compound	symmetry	case	method	strain-induced change in total energy [meV/atom]	average in-plane normal stress (+ tensile, − compressive) [GPa]
NaMgAs	P4/nmm	-0.75% biaxial strain in the (001) plane	optB86b-vdW	0.759	-0.602